Computed values

DFT-r2SCAN predicts that S<sub>O</sub>-H<sub>i</sub> in monoclinic HfO<sub>2</sub> (space group P2<sub>1</sub>/c) (O site with Hf coordination number 3 and average bond distance 2.08 Å, supercell moment 1 μB for charge 0, 0 μB for charge -1) (remark: one charge is never the lowest (negative U); the host also self-traps holes; such values missed their lab check) has an emission FWHM at 0 K for hole capture in charge state -1 of 0.46 eV.
DFT-HSE06 predicts that interstitial Ta in beta-Si3N4 (space group P63/m) (net spin 1 μB at charge 0 and 0 μB at charge -1, in a metastable form at charge -1) (remark: one charge is never the lowest (negative U); such values missed their lab check) has an emission FWHM at 0 K for hole capture in charge state -1 of 0.50 eV.
DFT-r2SCAN gives As<sub>Si</sub>-Cl<sub>C</sub> in 4H-SiC (space group P6<sub>3</sub>mc) (Si on h and C on k, m = 0 μB at charge +2, m = 1 μB at charge +1, q = +1 in a metastable configuration) (remark: such values missed their lab check) an emission FWHM at 0 K for hole capture in charge state +1 of 0.44 eV.
DD-r²SCAN predicts that As<sub>N</sub>-V<sub>N</sub> in GaN (spin magnetic moments of 0 and 1 μB in charge states +1 and 0, respectively, metastable in charge state +1) (remark: such values missed their lab check) has an emission FWHM at 0 K for hole capture in charge state 0 of 0.39 eV.
DD-r²SCAN predicts that Ga<sub>Si</sub>-Cr<sub>i</sub> in Si (net spin moment: 4 μB for charge +1, 5 μB for charge 0) (remark: such values missed their lab check) has an emission linewidth at 0 K for electron capture by the +1 charge state of 0.09 eV.